Calculated properties

formula & system & method & remark & integrated IR absorption intensity per cell, polarised along the surface normal [km/mol] \\
\hline
α-cristobalite SiO2(101) with 4.9 single silanols per nm² & band of the antisymmetric C-H stretch of CH3 bonded to C (4 modes per cell) at the reacting site after the step O-H* + SiMe3(NEt2) → O-SiMe2(NEt2)* + CH4, 1.6 nm² cell & r2SCAN+rVV10 & not checked against measurements; the product may have lower forms & 18 \\